With GGA-PBEsol, we obtain for rutile TiO2 with 2 Al for Ti and 1 O vacancy in 8 formula units (one quasi-random cell, stress-free, space group Cm, the ideal rutile cell's axes a ≤ b) (remark: the same calculation in r2SCAN+rVV10 missed its lab check; undoped rutile TiO2 comes out much too soft) a soft-mode frequency along the a axis of 83 cm⁻¹, a soft-mode frequency along the b axis of 83 cm⁻¹, an ω_soft (E ∥ c) of 184 cm⁻¹, a relative weight of the soft mode in the phonon part of the permittivity (E ∥ a) of 0.14, a soft-mode share of the b-axis lattice permittivity of 0.14 and a proportion of the ionic dielectric response along c arising from the soft phonon of 0.16.